DFT results

Q: What does DFT (r2SCAN) give for Sc$_{2}$RhGa (space group P4/mmm, tetragonal)?
A: The formation energy per atom is -0.9 eV per atom.